## triclinic W₄VMnSe₁₂ [P1, no. 1]
r2SCAN+rVV10 results
shear modulus: 28 GPa
E-modulus: 69 GPa

## orthorhombic MoCu₃AsSe₃ [Cmc2₁, no. 36]
DFT-r2SCAN results
shear modulus: 26 GPa
E-modulus: 66 GPa

## orthorhombic Ge₂TeSe [Pmc2₁, no. 26]
r2SCAN+rVV10 results
shear modulus: 17 GPa
E-modulus: 42 GPa

## cubic IrOsVMg [F4̄3m, no. 216]
DFT-r2SCAN results
shear modulus: 132 GPa
E-modulus: 336 GPa

## monoclinic Ga₃Sb₁₇ [Cm, no. 8]
r2SCAN+rVV10 results
shear modulus: 28 GPa
E-modulus: 69 GPa

## orthorhombic Sc₇Si₆S [Pmmn, no. 59]
DFT-r2SCAN results
shear modulus: 73 GPa
E-modulus: 178 GPa

## monoclinic Hf₂₉MnN₄₀ [Cm, no. 8]
DFT-r2SCAN results
shear modulus: 127 GPa
E-modulus: 315 GPa

## CdBeS2 [I-42d]
r2SCAN+rVV10 results
shear modulus: 35 GPa
E-modulus: 91 GPa

## triclinic BiCmV₆O₁₈ [P1, no. 1]
DFT-r2SCAN results
shear modulus: 19 GPa
E-modulus: 47 GPa

## tetragonal AlScEr [I4/mmm, no. 139]
DFT-r2SCAN results
shear modulus: 37 GPa
E-modulus: 93 GPa

## monoclinic Pt₂Ni₃Co [C2/m, no. 12]
DFT-r2SCAN results
shear modulus: 98 GPa
E-modulus: 257 GPa

## hexagonal SnTiO₃ [P6₃22, no. 182]
r2SCAN+rVV10 results
shear modulus: 30 GPa
E-modulus: 73 GPa

## rhombohedral Os₃Ru₁₃Th₂La₆ [R3̄m, no. 166]
DFT-r2SCAN results
shear modulus: 25 GPa
E-modulus: 72 GPa

## orthorhombic NiTa [Cmcm, no. 63]
DFT-r2SCAN results
shear modulus: 67 GPa
E-modulus: 184 GPa

## rhombohedral Ga₃Ni₄Sb [R3, no. 146]
r2SCAN+rVV10 results
shear modulus: 35 GPa
E-modulus: 98 GPa

## orthorhombic CoMnSc [Cmcm, no. 63]
DFT-r2SCAN results
shear modulus: 50 GPa
E-modulus: 128 GPa